Calculated properties

Q: What does r²SCAN give for As on O's site in monoclinic ZrO2 (P21/c) (threefold O site, charge +5, As relaxed off the site, like an interstitial beside a vacancy)?
A: The distance from As to Zr (the 2nd nearest Zr among the neighbors of As and of its starting site) is 3.00 Å, the stretching force constant between As and Zr (the 2nd nearest Zr among the neighbors of As and of its starting site) is 5.8 eV/Å², the distance from As to Zr (the 3rd nearest Zr among the neighbors of As and of its starting site) is 3.21 Å, the stretching force constant between As and Zr (the 3rd nearest Zr among the neighbors of As and of its starting site) is 3.1 eV/Å², the distance from As to O (the 6th nearest O among the neighbors of As and of its starting site) is 3.22 Å and the stretching force constant between As and O (the 6th nearest O among the neighbors of As and of its starting site) is -0.6 eV/Å².